Computed values

## tetragonal Lu₂Sc₂Si₂C [I4/mmm, no. 139]
DFT (r2SCAN) results
magnetic moment: 0.00 μB per atom

## Ni4GeO6 [C2/m]
r2SCAN+U results
magnetic moment: 0.00 μB per atom